Simulation summary

compound & symmetry & case & theory & E_strained − E_unstrained [meV per atom] & mean biaxial stress (tension positive) [GPa] \\
\hline
K2SrSnS4 & I-42m, tetragonal & biaxially strained by -4.5% in the (001) plane, cell otherwise fixed & r2SCAN meta-GGA & 21.86 & -3.258 \\